Simulation summary

r²SCAN predicts that Ca2ScAg4Ge3 (P-4m2, no. 115) has a V/N of 21.1 Å³/atom. PBEsol+U predicts that the (001) surface of HoAu2 (I4/mmm) (4.5 Å film) has a degree of spin polarisation around E_F of -90.31 % and a max. atomic spin moment m_s of 3.382 Bohr magnetons. r²SCAN+D3(BJ) predicts that a Zn atom occupying a Ga lattice site (site 1 of 3) in InGa3Te4 (P6_3mc, no. 186) (1-in-18 replacement) has a lattice constant a of 4.137 Å, a cell length c of 33.94 Å, a doped-site bond distance d_avg, averaged over the 4 nearest neighbours of 2.628 Å and a relative change in volume per atom of -0.915 %. r²SCAN predicts that Ir3Ni (P4/mmm, no. 123) has a mean density of states in a window of roughly ±0.2 eV centred on E_F of 0.970 states/eV per atom and a mean carrier speed at the Fermi energy of 4.594 10⁵ m/s. PBEsol gives hexagonal perovskite BaNiO3 a polycrystalline shear modulus in the Voigt-Reuss-Hill approximation of 20.71 GPa, an aggregate Young's modulus Y (VRH) of 58.01 GPa, a C11 of 169.1 GPa, a C12 of 66.03 GPa, a C13 of 38.79 GPa and a C33 of 254.3 GPa. HSE06 predicts that In4AlN2As3 (P1, no. 1) has a mean density of states in a window of roughly ±0.4 eV centred on E_F of 0.083 states/eV per atom. GAM predicts that a (001)-oriented IrCo2 surface (C2/m, no. 12) (film thickness 11.6 Å) has a magnetic moment per atom of 1.55 Bohr magnetons per atom. vdW-DF2 gives a neutral Si vacancy (site 6 of 6) in SnGe3Si6 (Imm2, no. 44) (30-atom supercell, elemental reference states) (remark: doubtful: it includes the strain energy of another functional's geometry) an E_f of -0.10 eV. r²SCAN predicts that SrCa3Pd4Cu2Ge6 (Cm, no. 8) has a density ρ of 6.288 g/cc, an avg. NN distance r_NN of 2.613 Å, a lattice constant a of 8.656 Å, a cell parameter along the b axis of 8.510 Å, a cell length c of 8.845 Å and a cell angle beta (conventional cell) of 104.1 °. r²SCAN predicts that a neutral O vacancy in Ba2Mg2Sb2O (P6_3/mmc, no. 194) (simulation box of 42 atoms) has a calculated gap between the highest occupied and lowest unoccupied levels of 0.530 eV. HSE12 gives a (100)-oriented PtSnS surface (Pca2_1, no. 29) (film thickness 12.2 Å) (remark: doubtful: it includes the strain energy of another functional's geometry) a surface formation energy of 1.13 J/m2. HSE06 predicts that a (100)-oriented AgZnAsO4 surface (I-4, no. 82) (film thickness 12.4 Å) has a calculated min. direct gap of 2.801 eV. vdW-DF3-opt2 gives a Cl atom occupying a Te lattice site (site 1 of 2) in Cd7S2Se3Te2 (Cm, no. 8) (1-in-6 replacement) (remark: doubtful: it includes the strain energy of another functional's geometry) a substitution energy E_sub of -0.55 eV. r²SCAN gives La2Rh2Au (Cmmm, no. 65) a lattice constant a of 3.981 Å, a cell parameter along the b axis of 14.96 Å and a cell length c of 3.895 Å. HSE06 predicts that a Ba atom occupying a Nb lattice site in NbTe4 (C2/c, no. 15) (1-in-6 replacement) has a calculated gap between the highest occupied and lowest unoccupied levels of 0.000 eV. PBEsol predicts that Zr3Ga3Al (C2/m) has a bulk modulus B of 122 GPa. MACE-MPA-0 (machine-learned potential) gives ErScP2O8 (I-4m2, no. 119) a θ_D from elastic constants of 543.7 K. AM05 gives a neutral Sn vacancy (next to 3 Ge and 1 Sn) in Sn3GeSi8 (P3m1, no. 156) (48-atom supercell, elemental reference states) (remark: doubtful: it includes the strain energy of another functional's geometry) an E_f of 1.51 eV. HSE06 gives a (010)-oriented GaAl2As2Sb surface (Imm2, no. 44) (film thickness 12.4 Å) a VBM depth below vacuum of 5.11 eV. PBEsol gives a (110)-oriented CaIrO3-type MgSiO3 surface (film thickness 10.3 Å) an electron affinity of 2.74 eV. PBEsol+SOC gives Ga substituting for Sn in MgCo2Sn (P4/mmm) (1 in 8) a mean density of states in a window of roughly ±0.4 eV centred on E_F of 0.721 states/eV per atom, a total magnetic moment per cell of 1.431 Bohr magnetons, a max. atomic spin moment m_s of 0.114 Bohr magnetons and a largest magnitude of the atomic orbital moment μ_L of 0.002 Bohr magnetons. vdW-DF-cx+SOC gives a (111)-oriented L12-ordered CoPt3 surface (film thickness 11.1 Å) a work function of 5.54 eV. r²SCAN predicts that PdTl2 (I4/mcm, no. 140) has an E_f of -0.17 eV/atom. MS2 predicts that a neutral Se vacancy in a sheet of Mg2SeI2 (35-atom cell) has an electron affinity of 3.16 eV.